Calculated properties

## Ag2ZnSiS4 (I-42m)
LDA results
me*: 0.18 m0

## AlSiO₃ (No. 162)
LAK results
me*: 2.35 m0

## PbGe₂Si₅ (No. 121)
MN15-L results
me*: 0.24 m0

## BaVAsO6 (P312)
MS1 results
me*: 1.02 m0

## Mg2Zn3S4Te (R3m)
r2SCAN results
me*: 0.21 m0

## Sr₂SCl₂ (No. 166)
LDA results
me*: 0.60 m0

## Bi2STeBr2 (P3m1)
optPBE-vdW results
me*: 0.66 m0

## MgAl₂Se₄ (No. 97)
TASK results
me*: 0.25 m0

## HgBeS2 (Cm)
BEEF-vdW results
me*: 0.20 m0

## YIn₅O₉ (No. 8)
WC results
me*: 0.19 m0

## KSrHgP (No. 216)
WC results
me*: 0.19 m0

## In4PAs3 (Pm)
r2SCAN results
me*: 0.03 m0

## In₄AlSb₂P₃ (No. 8)
LDA results
remark: doubtful: the gap is so narrow that the bands may be inverted
me*: 0.04 m0

## LiInTe₂ (lithium indium telluride) (No. 164)
GAM results
remark: doubtful: the gap is so narrow that the bands may be inverted
me*: 0.25 m0

## KHCl2 (I4/mcm)
HLE17 results
me*: 0.52 m0

## Cs₃LaLu₂S₆ (No. 8)
HSE06 results
remark: doubtful
me*: 0.53 m0